an isolated pair of neutral Li and Bi atoms (lowest electronic state found, relative to the separate atoms) was studied in scalar-relativistic MP2 (remark: not checked against measurements; lacks spin-orbit coupling, which matters here), where its interaction energy (1.3 Å apart) equals 13.65 eV, its interaction energy (1.4 Å apart) equals 9.622 eV, its interaction energy (1.5 Å apart) equals 6.880 eV, its interaction energy (1.6 Å apart) equals 4.940 eV, its interaction energy (1.8 Å apart) equals 2.035 eV and its interaction energy (2 Å apart) equals 0.411 eV.

N replacing O paired with an O-site vacancy in zincite (zinc(II) oxide) (charge -1, atom: O with 4 Zn at 1.96 to 2.03 Å, 3.2 Å from the defect) was studied in PBEsol ΔSCF on r2SCAN geometries (remark: such values missed their lab check), where its core-level O 1s binding-energy shift (relative to the perfect crystal) equals -0.58 eV.

Within RPBE ΔSCF on r2SCAN+rVV10 geometries, a Ru atom (bonded to 4 C, and to 4 Mo of the surface) of intact adsorbed RuCp2 on pristine Mo(110) (θ = 0.89 nm⁻²) (remark: not checked against measurements; partly dissociated, with a bond stretched by over 18%; less sure for a transition metal in a compound) is found to have a core-level Ru 3d5/2 binding-energy shift (relative to Ru bonded to 10 C in gaseous RuCp2, after adding the adsorbate-free surface's work function) of -1.71 eV.

Within HSE06 on r2SCAN geometries, an O atom (bonded to 2 In and 1 Ga; 3.90 Å from the defect) at an O vacancy (charge +2; the missing O was bonded to 2 In and 2 Zn; nearest metals In at 2.4 Å, Zn at 2.4 Å, In at 2.4 Å, Zn at 2.5 Å and Zn at 3.2 Å) in InGaZnO4 quenched into the amorphous state at 270 K ps⁻¹ (remark: such values missed their lab check; a learned potential made the glass) is found to have a quadrupole coupling C_Q of ¹⁷O of 5.78 MHz.

An O-site vacancy paired with a H interstitial in cubic yttrium(III) oxide (space group Ia-3) (charge -1, atom: O with 4 Y at 2.21 to 2.29 Å, 2.5 Å from the defect) was studied in DFT-r2SCAN (remark: leaves out electrons in basins with no nucleus), where its Bader charge of O (ground state) equals -1.45 e and its change in the Bader charge of O (from the perfect crystal) equals 0.02 e.

Within DFT-r2SCAN, a Ga atom (bonded to 4 O; to 5 O without the defect; 2.00 Å from the defect) at an O vacancy (charge 0; the missing O was bonded to 1 In and 2 Ga; nearest metals Ga at 1.4 Å, In at 1.9 Å, Ga at 2.0 Å, In at 3.5 Å and In at 3.6 Å) in amorphous multicomponent oxide with In, Ga and Zn cations in a mole ratio of 4:1:1 (remark: such values missed their lab check; a learned potential made the glass; the sign means little, as η is near 1) is found to have a quadrupole coupling C_Q of ⁷¹Ga of -20.8 MHz and a field-gradient asymmetry η of 0.96.

Within ωB97X-D3(BJ), gaseous GeMe(vinyl)⁻ (doublet, anion of: methyl(vinyl)germanium) is found to have a Hirshfeld charge on the Ge atom of -0.30 e, a Hirshfeld charge on the methyl ligand of -0.28 e, a Hirshfeld charge on the vinyl ligand of -0.42 e, a Hirshfeld spin population on the Ge atom of 0.71, a Hirshfeld spin population on the methyl ligand of 0.07 and a Hirshfeld spin population on the vinyl ligand of 0.22.

Within RPBE ΔSCF on r2SCAN+rVV10 geometries, a Si atom (in C3H9Si; bonded to 3 C, and to N of the surface) of reacted SiHMe3 (split into C3H9Si (on N) and H (on Ta)) on bare cubic TaN(100), distorted (coverage 0.65 per nm²) (remark: not checked against measurements; the thin slab distorts; the surface is metastable, as it has a lower form; the slab is probably too thin, so it may be 0.4 eV off; other products may be lower) is found to have a core-level Si 2p3/2 binding-energy shift (relative to Si bonded to H and 3 C in gaseous SiHMe3, after adding the adsorbate-free surface's work function) of -1.43 eV.